Computed values

We ran DFT-PBEsol on FeIr2Ni8 intermetallic (space group C2/m) and found that its min. optical phonon freq. at Γ (imag. as negative) is 120.5 1/cm.

When CaRh3Ge2 (space group P6/mmm) is calculated with DFT-PBEsol, the Hill shear modulus is 83.76 GPa, the Young's modulus (Voigt–Reuss–Hill average) is 212.9 GPa, the elastic constant C11 is 239.3 GPa, the elastic constant C12 is 75.77 GPa, the elastic constant C13 is 117.0 GPa and the elastic constant C33 is 329.6 GPa.